According to r²SCAN, copper-site cadmium (Cd(Cu)) in CuAlSnSe₄ in Imma (1 of 4 replaced) has a cell length a of 7.623 Å, a length of lattice vector b of 7.729 Å, a c lattice constant of 10.96 Å, a mean dopant–neighbour distance over the 4 closest atoms of 2.599 Å and a ΔV/V (per-atom volumes) of 3.275 %.